DFT results

According to optB88-vdW//r2SCAN+rVV10, tetrakis(dimethylamido)hafnium adsorbed on a full inhibitor layer of acetone (bound by acetone → C3H5O* + ½ H2; 4.7 per nm²), less one molecule per cell, on clean (110) surface of tungsten (1.48 nm² supercell) (remark: not checked against measurements) has an energy change on adsorption of the intact molecule (negative if bound) of -1.10 eV.
According to transition-state theory on r2SCAN+rVV10, Mo(CO)6 adsorbed on a full inhibitor layer of 1,3-dimethylimidazol-2-ylidene (bound by IMe → C5H7N2* + ½ H2; 3.4 per nm²) on bare TiN(100) (1.78 nm² cell) (remark: not checked against measurements; its electronic state is in doubt; the adsorbed precursor is ionized, so this holds only at about one per cell; with estimated vibrations) has a molecular desorption activation energy from the local Arrhenius slope at 250 °C of 0.73 eV, a log10 A (s⁻¹), molecular desorption, 250 °C of 16.4, a common logarithm of k_des in s⁻¹ for the molecularly adsorbed species leaving intact at 150 °C of 7.7, a common logarithm of k_des in s⁻¹ for the molecularly adsorbed species leaving intact at 250 °C of 9.4 and a common logarithm of k_des in s⁻¹ for the molecularly adsorbed species leaving intact at 350 °C of 10.5.
At the transition-state theory on ωB97M-V//r2SCAN+rVV10 level, the reaction O-H* + RuCpEt(CO)2 → O-Ru(C5H5)(CO)2* + C2H6 (RuCpEt(CO)2 = dicarbonyl(cyclopentadienyl)(ethyl)ruthenium) at a full inhibitor layer of bis(dimethylamino)dimethylsilane (bound by SiMe2(NMe2)2 + H* → SiC4H12N* + C2H7N; 2.1 per nm²) on a-SiO2 with a surface OH coverage of 4.1 per nm² (cell footprint 1.45 nm², gas pressure set to 10 Pa) (remark: not checked against measurements; a structure isn't fully relaxed; from a constrained structure, not a true saddle; one patch of a glass that a learned potential made; the final products' energy is unknown; the slab has a lower form; with estimated vibrations) shows a log10(r_net / s⁻¹) per site at 150 °C, competing reactions neglected of -34.7, a log10(r_net / s⁻¹) per site at 250 °C, competing reactions neglected of -28.3 and a log10(r_net / s⁻¹) per site at 350 °C, competing reactions neglected of -23.9.
According to r2SCAN+rVV10, H2 adsorbed on a full inhibitor layer of pyridine (bound by pyridine → C5H4N* + ½ H2; 4.2 per nm²) on bare Pt(111) (1.67 nm² cell) has a smallest adsorbate–substrate H–H separation of 2.43 angstrom and a net charge of the adsorbed molecule by Bader charge analysis of 0.00 e.